Simulation summary

Q: What does hybrid DFT (HSE06) give for the neutral V_Sn defect (site 6 of 6) in ordered Sn₀.₆Ge₀.₄ in C2 (30-atom supercell, Ge-rich conditions) (remark: doubtful: it includes the strain energy of another functional's geometry)?
A: The E_form is 2.64 eV.

Task: estimate the hybrid DFT (HSE06) result for the neutral V_K defect in KAg₂SbSe₄ in I4̄2m (32 atoms per supercell, pure elements as reference) (remark: doubtful: it includes the strain energy of another functional's geometry).
Answer: E_form 3.55 eV

Q: What does DFT-PBEsol give for a neutral He interstitial in Sr3Si5 in P31m (24-atom cell, from the pure elements)?
A: The E_form is 0.39 eV.

Task: estimate the hybrid DFT (HSE06) result for the neutral Pd_La defect (12-fold site) in La₂Pd₅Ge₂ in P4/mmm (36 atoms per supercell, pure elements as reference) (remark: doubtful: it includes the strain energy of another functional's geometry).
Answer: E_form 3.10 eV

Q: What does DFT (r2SCAN) give for the neutral Se_S defect (site 2 of 3) in ordered MoS₁.₅Se₀.₅ in Pmc2₁ (24 atoms per supercell, pure elements as reference) (remark: doubtful: it includes the strain energy of another functional's geometry)?
A: The E_form is 0.46 eV.

Q: What does PET-OMAD-S (machine-learned potential) give for the neutral V_Sc defect (site 2 of 3) in Sc₅IrPt₄ in P4/mmm (40 atoms per supercell, pure elements as reference)?
A: The E_form is 2.97 eV.

Q: What does DFT (r2SCAN) give for the neutral V_P defect (site 3 of 3) in Y₈P₄Se₃ in C2/m (30 atoms per supercell, pure elements as reference)?
A: The E_form is 4.14 eV.

Q: What does rVV10 give for the neutral Hᵢ defect in CrAl in P4/nmm (32-atom supercell, Al-rich conditions) (remark: doubtful: it includes the strain energy of another functional's geometry)?
A: The E_form is 0.26 eV.

Q: What does hybrid DFT (HSE06) give for the neutral V_S defect (next to 1 Al, 1 Mg and 2 Ti) in Mg₂Ti₃AlS₈ in R3̄m (28 atoms per supercell, pure elements as reference) (remark: doubtful: it includes the strain energy of another functional's geometry)?
A: The E_form is 4.61 eV.

Task: estimate the r2SCAN-L result for the neutral V_Ge defect (next to 4 Nb, 1 Sc and 4 Y) in YScNb₂Ge₂ in P4mm (24 atoms per supercell, pure elements as reference) (remark: doubtful: it includes the strain energy of another functional's geometry).
Answer: E_form 3.68 eV

Task: estimate the hybrid DFT (HSE06) result for the neutral Cuᵢ defect in ScGeSbTe₄ in Cm (42 atoms per supercell, pure elements as reference) (remark: doubtful: it includes the strain energy of another functional's geometry).
Answer: E_form -0.03 eV

Q: What does DFT-PBEsol give for the neutral Sn_Sb defect in Cu₄SnSb in F4̄3m (24 atoms per supercell, pure elements as reference)?
A: The E_form is -0.33 eV.

Q: What does DFT-PBEsol give for the neutral V_Zr defect (next to 2 Ge and 4 Si) in Zr₃GeSi in C2/m (30 atoms per supercell, pure elements as reference)?
A: The E_form is 4.16 eV.

Q: What does hybrid DFT (HSE06) give for the neutral Ga_Al defect in ordered CaGa₀.₅Al₀.₅ in Cmcm (32 atoms per supercell, pure elements as reference) (remark: doubtful: it includes the strain energy of another functional's geometry)?
A: The E_form is -0.20 eV.

Q: What does PET-MAD-S 1.6 (machine-learned potential) give for the neutral V_Y defect (16-fold site) in YAgAl₂ in C2/m (36 atoms per supercell, pure elements as reference)?
A: The E_form is 2.75 eV.

Q: What does hybrid DFT (HSE06) give for the neutral V_Pd defect in Ca₂Pd₃Ag in P6₃/mmc (36 atoms per supercell, pure elements as reference) (remark: doubtful: it includes the strain energy of another functional's geometry)?
A: The E_form is 1.91 eV.

Q: What does DFT (r2SCAN) give for the neutral Sn_Fe defect in Sr₃Fe₂SnO₉ in P3̄ (45 atoms per supercell, pure elements as reference)?
A: The E_form is -0.59 eV.

Task: estimate the MACE-MPA-0 (machine-learned potential) result for a neutral Si-on-C antisite (next to 3 Ta and 3 Ti) in TaTi2C2Si in P-3m1 (48-atom cell, from the pure elements).
Answer: E_form 3.19 eV

Task: estimate the MACE-MPA-0 (machine-learned potential) result for the neutral I_Mg defect (site 1 of 2) in Mg₂AgO₆I in R3 (40 atoms per supercell, pure elements as reference).
Answer: E_form 6.64 eV

Q: What does AM05 give for a neutral Ba vacancy in Ba2CdH6 in I4/mmm (45-atom cell, from the pure elements) (remark: doubtful: it includes the strain energy of another functional's geometry)?
A: The E_form is 5.54 eV.

Q: What does DFT (r2SCAN) give for a neutral Rh vacancy in CaRh3O4 in Pm-3n (32-atom cell, from the pure elements)?
A: The E_form is 1.52 eV.

Task: estimate the hybrid DFT (HSE06) result for the neutral V_Sc defect (site 3 of 3) in YScN₂ in C2 (36 atoms per supercell, pure elements as reference) (remark: doubtful: it includes the strain energy of another functional's geometry).
Answer: E_form 10.38 eV

Q: What does TM give for the neutral V_Se defect in Te₂Se in R3m (48-atom supercell, Te-rich conditions) (remark: doubtful: it includes the strain energy of another functional's geometry)?
A: The E_form is 0.90 eV.

Q: What does r2SCAN+D3(BJ) give for the neutral V_In defect in ordered In₀.₈Ga₀.₂As in I4̄ (40 atoms per supercell, pure elements as reference)?
A: The E_form is 3.95 eV.

Task: estimate the DFT (r2SCAN) result for the neutral Al_Ga defect (next to 1 Al, 8 Ga and 3 Y) in YGa₄Al in Pmma (48 atoms per supercell, pure elements as reference) (remark: doubtful: it includes the strain energy of another functional's geometry).
Answer: E_form 0.08 eV

Q: What does OFR2 give for the neutral V_Sc defect in Sc₂SbTe in R3̄m (28 atoms per supercell, pure elements as reference) (remark: doubtful: it includes the strain energy of another functional's geometry)?
A: The E_form is 1.27 eV.

Task: estimate the DFT (r2SCAN) result for a neutral Zn vacancy (7-fold site) in Y2PtZn5 in P21/m (32-atom cell, from the pure elements).
Answer: E_form 1.56 eV

Q: What does MACE-MPA-0 (machine-learned potential) give for the neutral Sc_Rh defect in ScRhZn₄ in F4̄3m (24 atoms per supercell, pure elements as reference)?
A: The E_form is 1.43 eV.

Task: estimate the PET-OMat-S (machine-learned potential) result for the neutral Br_I defect in Cu₂HgBr₃I in Cm (35 atoms per supercell, pure elements as reference).
Answer: E_form -0.20 eV

Task: estimate the r2SCAN+D3(BJ) result for a neutral Se-on-S antisite (next to 1 Mo and 2 Ta) in TaMoS2Se2 in Pmc21 (24-atom cell, from the pure elements).
Answer: E_form 0.55 eV

Q: What does DFT-PBEsol give for a neutral Zr-on-Ag antisite in ScZrIrAg in F-43m (32-atom cell, from the pure elements)?
A: The E_form is 0.47 eV.

Q: What does DFT-PBEsol give for the neutral V_O defect in K₂TaSnO₆ in Fm3̄m (30 atoms per supercell, pure elements as reference)?
A: The E_form is 0.06 eV.